Within r²SCAN, the 193Ir Mössbauer parameters of tetragonal Sc2IrSi2 (P4/mbm) is found to have a δ(Ir) relative to metallic Ir of 0.20 mm/s.

Within r²SCAN, the 193Ir Mössbauer spectrum of CdIr2Se4 (Fd-3m) is found to have a δ(Ir) relative to metallic Ir of -0.72 mm/s.

The 193Ir Mössbauer parameters of cubic YScIr2 (Fm-3m) was studied in r²SCAN, where its δ(Ir) relative to metallic Ir equals 1.16 mm/s and its Ir Mössbauer ΔEQ equals 0.00 mm/s.

Within r²SCAN, the 193Ir Mössbauer parameters of tetragonal Ni6IrPt (P4/mmm) is found to have a δ(Ir) relative to metallic Ir of 0.69 mm/s.

Within r²SCAN, the 193Ir Mössbauer parameters of rhombohedral LaIr2PdAl4 (R-3m) is found to have a δ(Ir) relative to metallic Ir of 0.50 mm/s.

Within r²SCAN, the 193Ir Mössbauer parameters of orthorhombic Mg2NiIrGe2 (Ibam) is found to have a δ(Ir) relative to metallic Ir of -0.33 mm/s.

Within r²SCAN, the 193Ir Mössbauer parameters of rhombohedral Y4Ir2Ga (R-3m) is found to have a δ(Ir) relative to metallic Ir of 2.10 mm/s.

The 193Ir Mössbauer spectrum of NbIr2Pt (P4/mmm) was studied in r²SCAN, where its δ(Ir) relative to metallic Ir equals 0.23 mm/s.

The 193Ir Mössbauer parameters of trigonal LaFeIrO6 (P312) was studied in r²SCAN, where its δ(Ir) relative to metallic Ir equals 0.78 mm/s.

The 193Ir Mössbauer parameters of tetragonal YIrPO (P4/nmm) was studied in r²SCAN, where its δ(Ir) relative to metallic Ir equals -0.41 mm/s.

Within r²SCAN, the 193Ir Mössbauer parameters of trigonal LaMgIr2Ge2 (P-3m1) is found to have a δ(Ir) relative to metallic Ir of 0.64 mm/s.

Within r²SCAN, the 193Ir Mössbauer parameters of tetragonal Ir2HfIn (I4/mmm) is found to have a δ(Ir) relative to metallic Ir of -0.18 mm/s.

The 193Ir Mössbauer parameters of tetragonal MnRhIr2 (P4/mmm) was studied in r²SCAN, where its δ(Ir) relative to metallic Ir equals 0.63 mm/s.

Within r²SCAN, the 193Ir Mössbauer parameters of tetragonal Y2IrAg (P4/mmm) is found to have a δ(Ir) relative to metallic Ir of 1.73 mm/s.

The 193Ir Mössbauer spectrum of K2IrH2F8 (P21/c) was studied in r²SCAN, where its δ(Ir) relative to metallic Ir equals -1.68 mm/s.

The 193Ir Mössbauer parameters of hexagonal Sr3IrIn3Ge2 (P-62m) was studied in r²SCAN, where its δ(Ir) relative to metallic Ir equals -0.07 mm/s.

Within r²SCAN, the 193Ir Mössbauer parameters of monoclinic Zr4Ir2In5 (P2/m) is found to have a δ(Ir) relative to metallic Ir of 1.54 mm/s.

The 193Ir Mössbauer parameters of tetragonal HfIrAl5 (P4/mmm) was studied in r²SCAN, where its δ(Ir) relative to metallic Ir equals 0.60 mm/s.

Within r²SCAN, the 193Ir Mössbauer spectrum of PbAlIrO6 (P-31c) is found to have a δ(Ir) relative to metallic Ir of 0.15 mm/s.

The 193Ir Mössbauer parameters of rhombohedral KLi6IrO6 (R-3m) was studied in r²SCAN, where its δ(Ir) relative to metallic Ir equals -0.11 mm/s.

The 193Ir Mössbauer spectrum of Y2CoIrAl (Imm2) was studied in r²SCAN, where its δ(Ir) relative to metallic Ir equals 1.88 mm/s.

Within r2SCAN+rVV10, the 193Ir Mössbauer parameters of rhombohedral Er7IrI12 (R-3) is found to have a δ(Ir) relative to metallic Ir of 3.39 mm/s.

Within r²SCAN, the 193Ir Mössbauer parameters of orthorhombic VIr (Cmcm) is found to have a δ(Ir) relative to metallic Ir of 1.23 mm/s.

The 193Ir Mössbauer parameters of orthorhombic Zr3Ir2CuZnAl2 (Amm2) was studied in r²SCAN, where its δ(Ir) relative to metallic Ir equals 1.88 mm/s.

Within r²SCAN, the 193Ir Mössbauer parameters of orthorhombic NbFeCoIr (Pmmm) is found to have a δ(Ir) relative to metallic Ir of 1.38 mm/s.

Within r2SCAN+rVV10, the 193Ir Mössbauer parameters of monoclinic Ba6IrBi2 (P21/c) is found to have a δ(Ir) relative to metallic Ir of 3.37 mm/s.

Within r²SCAN, the 193Ir Mössbauer parameters of tetragonal Sc5IrAu4 (P4/mmm) is found to have a δ(Ir) relative to metallic Ir of 1.37 mm/s.

Within r²SCAN, the 193Ir Mössbauer parameters of tetragonal TiIr4Zn2Ga (P4/mmm) is found to have a δ(Ir) relative to metallic Ir of -0.58 mm/s.

The 193Ir Mössbauer parameters of hexagonal Sc3NiIr2Al3 (P-62m) was studied in r²SCAN, where its δ(Ir) relative to metallic Ir equals 2.10 mm/s.

The 193Ir Mössbauer parameters of C15 Laves phase CeIr2 was studied in r²SCAN, where its δ(Ir) relative to metallic Ir equals 1.16 mm/s.

The 193Ir Mössbauer parameters of tetragonal Ca2Rh3IrGa4 (P-4m2) was studied in r²SCAN, where its δ(Ir) relative to metallic Ir equals -0.02 mm/s.

The 193Ir Mössbauer spectrum of La2Ir2Au (Immm) was studied in r²SCAN, where its δ(Ir) relative to metallic Ir equals 1.50 mm/s.